Calculated properties

B20 RuGe (space group P213) / LAK (remark: doubtful: it includes the strain energy of another functional's geometry) / E_form -0.28 eV/atom
Al3B5P5As3 (space group P3m1), Se substituting for P (site 1 of 5), 1 in 15 / r2SCAN (remark: doubtful: the cells may differ in a second way, such as a distortion that only some of them made, so their differences needn't come from the stated change) / mean dopant–neighbour distance over the 4 closest atoms 2.328 Å
ferroelectric orthorhombic HfO2, (110) surface, film thickness 7.2 Å / PET-OMAD-S+D3(BJ) (machine-learned potential) / specific surface energy 2.07 J m⁻²
Cu3AsSe4 (space group I-42m) / BEEF-vdW / density of states within about 0.4 eV of the Fermi energy 0.380 states/eV per atom
Hf-Mn-Fe compound Hf5MnFe4 (space group P4/mmm) / r2SCAN / cell volume per atom 15.3 Å³ per atom
Zr2CoGa (space group P21/m) / LDA / calculated band-gap energy 0.00 eV
La4Ir4Zn3Pd (space group P2/m) / PBEsol / E_form -0.59 eV/atom
Y-Ti-Nb-Ir compound YTiNbIr2 (space group I-4m2), (100) surface, film thickness 8.6 Å / LDA / density of states within about 0.2 eV of the Fermi energy 1.032 states/eV per atom
Sr-Au-Zn-Ga compound SrAu2ZnGa (space group I-4m2), point defect Sr(i)[0], pure-element reservoirs, 25-atom supercell / SevenNet-0 (machine-learned potential) / energy of formation 1.74 eV
cadmium mercury zinc sulfide (CdHg4ZnS6) (space group Cm), (010) surface, film thickness 12.2 Å / Stillinger-Weber (force field) / specific surface energy 0.67 J m⁻²
L12 Ni3Ge, point defect As(Ge), dopant: As, 25% / PBEsol (remark: doubtful: the average over energy may be far from the value at the Fermi level itself, and can even change the other way) / density of states within about 0.4 eV of the Fermi energy 0.615 states/eV per atom
Li2PdSb (space group F-43m) / WC / density of states within about 0.4 eV of the Fermi energy 0.314 states/eV per atom
Sc6NiZn5 (space group Cmmm), (010) surface, 6.9 Å film / PBEsol / specific surface energy 1.51 J m⁻²
MgVO2 (space group C2/m), Sr substituting for Mg, 1 in 8 / PBEsol / calculated highest occupied to lowest unoccupied eigenvalue gap 0.000 eV
ZrV4W (space group F-43m), neutral Zr vacancy, 24-atom cell / r2SCAN / density of states within about 0.4 eV of the Fermi energy 1.269 states/eV per atom
B2 RhIn, point defect Bi(In), substitution level 1/16 / r2SCAN / density of states within about 0.4 eV of the Fermi energy 0.566 states/eV per atom
Hf-Ta-Fe compound HfTaFe4 (space group F-43m), point defect V(Ta)[0], 24-atom host supercell / optB86b-vdW (remark: doubtful) / total spin moment per cell 24.86 μB
HfPt2Cu, (100) film, about 8 Å thick ({110} on the underlying tetragonal axes) / r2SCAN / density of states within about 0.2 eV of the Fermi energy 0.802 states/eV per atom
Mo4S5Te3 (space group Pm), point defect Te(S)[0] (site 5 of 5), 24-atom host supercell / r²SCAN+D3(BJ) / mean outward displacement of first-shell atoms from the defect site 0.065 Å / largest displacement magnitude among host-lattice atoms 0.116 Å
Hf2Ti4In3 (space group C2/m), (100) surface, 20.7 Å film / r²SCAN+D3(BJ) / specific surface energy 2.06 J m⁻²
Cu2C3S3 (space group P-1) / vdW-DF3-opt2 (remark: doubtful: it includes the strain energy of another functional's geometry) / E_form -0.01 eV/atom
scandium silicide (Sc2Si3) (space group Fdd2), (100) surface, film thickness 4.5 Å / LDA (remark: doubtful: it includes the strain energy of another functional's geometry) / specific surface energy 1.42 J m⁻²
Ac2MnO2Se2 (space group P-1), point defect V(Se)[0], pure-element reservoirs, 28-atom supercell / PBEsol / energy of formation 3.98 eV
Nb-Ir compound NbIr3 (space group Pm-3m), (311) surface, film thickness 7.0 Å / r²SCAN+SOC / density of states within about 0.2 eV of the Fermi energy 0.898 states/eV per atom